Calculated properties

* HfF4(100) with one added HfF4 unit, ligand transfer F* + HCl → Cl* + HF, which hands Cl to the added Hf atom (originally bonded to 6 F), 1.52 nm² cell: r2SCAN+rVV10 chlorine-hafnium distance in the transition-state geometry, for the bond that forms 2.65 Å, hydrogen-fluorine distance in the transition-state geometry, for the bond that forms 1.27 Å, interatomic H-Cl distance in the activated complex (bond cleaved by the reaction) 1.46 Å, interatomic F-Hf distance in the activated complex (bond cleaved by the reaction) 2.05 Å, ω_imag at the TS, lower bound on its absolute value 315 cm⁻¹